DFT results

| crystal | symmetry | case | method | remark | energy of formation [eV] |
|---|---|---|---|---|---|
| Sc3InAlN5 | R3m | neutral Sc vacancy (site 3 of 3), 30-atom cell, from the pure elements | PET-OMat-S (machine-learned potential) | - | 8.70 |
| NaCl-type rubidium hydride | - | neutral interstitial copper atom, 32-atom cell, H-rich | PBEsol | - | 1.63 |
| Ba3N | P-31m | neutral barium vacancy, 24-atom cell, Ba-rich | PBEsol | - | 0.97 |
| ordered MoS0.25Te1.75 | P3m1 | neutral native tellurium interstitial, 36-atom cell, from the pure elements | optB88-vdW | doubtful: it includes the strain energy of another functional's geometry | 2.63 |
| In2AlP2Sb | P-3m1 | neutral In vacancy, 24-atom cell, from the pure elements | r2SCAN | - | 0.60 |
| ordered Ge0.5Si2.5N4 | I-4 | neutral nitrogen vacancy (next to 1 Ge and 2 Si), 28-atom cell, from the pure elements | SevenNet-l3i5 (machine-learned potential) | - | 3.55 |
| CaPbMo2O8 | I-4 | neutral interstitial copper atom, 24-atom cell, from the pure elements | r2SCAN+rVV10 | doubtful: it includes the strain energy of another functional's geometry | 3.05 |
| HfNi2Si2 | I4/mmm | neutral hafnium vacancy, 25-atom cell, from the pure elements | PET-OMat-S (machine-learned potential) | - | 3.74 |
| MgCd4Se3Te2 | Cm | neutral tellurium vacancy (next to 4 Cd), 30-atom cell, from the pure elements | PBEsol | - | 2.30 |
| Hf3SSe5 | Cm | neutral hafnium vacancy (next to 1 S and 5 Se), 27-atom cell, from the pure elements | PET-OMAD-S+D3(BJ) (machine-learned potential) | - | 7.07 |
| WC-type NbN | P-6m2 | neutral Nb vacancy, 36-atom cell, Nb-rich | r2SCAN+rVV10 | doubtful: it includes the strain energy of another functional's geometry | 3.64 |
| MgZn2Te3 | Pmm2 | neutral zinc vacancy (site 2 of 3), 24-atom cell, from the pure elements | r2SCAN+D3(BJ)-ATM | doubtful: it includes the strain energy of another functional's geometry | 3.03 |
| GeSi2N4 | P21/m | neutral nitrogen vacancy (site 1 of 4), 28-atom cell, from the pure elements | MACE-MPA-0 (machine-learned potential) | - | 3.65 |
| fluorite-type PtAl2 | Fm-3m | neutral O interstitial, 24-atom cell, Pt-rich | PBEsol | - | -1.52 |
| HfPtS2Se2 | Pm | neutral sulfur-on-selenium antisite (next to 1 Hf and 2 Pt), 24-atom cell, from the pure elements | LDA | doubtful: it includes the strain energy of another functional's geometry | -0.30 |
| ordered GaAs0.8Sb0.2 | Cm | neutral arsenic vacancy (site 2 of 4), 30-atom cell, from the pure elements | LDA | doubtful: it includes the strain energy of another functional's geometry | 3.21 |
| PbGeSi14 | P-42m | neutral interstitial lithium atom, 32-atom cell, from the pure elements | PBEsol | - | -0.13 |
| TaSiC2 | P3m1 | neutral silicon vacancy (site 3 of 3), 36-atom cell, from the pure elements | PBE | doubtful: it includes the strain energy of another functional's geometry | 4.63 |
| TiSnSe4 | P-3m1 | neutral titanium vacancy, 24-atom cell, from the pure elements | LDA | doubtful: it includes the strain energy of another functional's geometry | 5.10 |
| rock-salt lead telluride | - | neutral interstitial lithium atom, 32-atom cell, Pb-rich | LDA | doubtful: it includes the strain energy of another functional's geometry | -0.37 |
| ordered CdS0.5Te0.5 | R3m | neutral cadmium vacancy (next to 1 S and 3 Te), 28-atom cell, from the pure elements | PBE | doubtful: it includes the strain energy of another functional's geometry | 1.33 |
| HfWC | P3m1 | neutral tungsten vacancy, 27-atom cell, from the pure elements | PBEsol | - | 4.29 |
| ordered Sc0.75Al0.25N | R-3m | neutral nitrogen vacancy (next to 6 Sc), 32-atom cell, from the pure elements | r2SCAN+D3(BJ)-ATM | - | 4.48 |
| Mg3Sb2 (magnesium antimonide) | P-3m1 | neutral antimony vacancy, under -1.5% of biaxial strain in the (0001) plane, 45-atom cell, Mg-rich | r2SCAN | doubtful: it includes the strain energy of another functional's geometry | 1.33 |